Calculated properties

r²SCAN with hybrid band edges gives amorphous Pr2Zr2O7 on 4H-SiC (remark: a learned potential made the glass; 4f levels left out) a hole barrier of 2.08 eV.
a dielectric-dependent hybrid + SOC predicts that the junction between β-Al1.5In0.25Ga0.25O3 and β-Al0.5Ga1.5O3 (substrate: β-Ga2O3(010)) has an electron barrier from the first layer into the second of -0.456 eV, a calculated first layer's gap of 6.176 eV and a calculated second layer's gap of 5.440 eV.
r²SCAN+rVV10 gives P4/nmm ThOTe(001) with a P6_3/mmc Hf(0001) overlayer (remark: this method failed a lab check: work of separation) a work of separation of 1.54 J/m².
r²SCAN with hybrid band edges predicts that the a-Mg0.9Hf0.1O1.1/Ge heterojunction (remark: a learned potential made the glass; this method failed its lab check) has an electron barrier of 2.441 eV and a hole barrier of 2.795 eV.